(benzene)(1,3-cyclohexadiene)ruthenium adsorbed on Mo(110), with half a layer of O in threefold hollows (2×1), coverage 0.89 per nm², intact / rev-vdW-DF2 (remark: partly dissociated, with a bond stretched by over 18%; at best metastable, as a reacted form is lower in r2SCAN+rVV10) / d$_{min}$(Ru_ads-Mo_surf): 2.75 Å